Formula & Space group & Case & Method & Remark & Change in total energy per interstitial, starting instead near sites of Co and pushing those atoms between the sites [eV] & Change in energy per interstitial if begun instead on the site that a DFT search chose [eV] \\
\hline
cobalt silicide (CoSi$_2$) & Fm-3m & C atoms randomly occupying interstitial sites, 12.1 per 100 host lattice sites, initially placed at the site picked by a machine-learned interatomic potential & r2SCAN on PBEsol geometries & the interstitials may not be on their most stable site; the lattice partly rebuilt itself on relaxing; a cell changed shape, which a film might not allow; not fully relaxed & 0.20 & -0.21 \\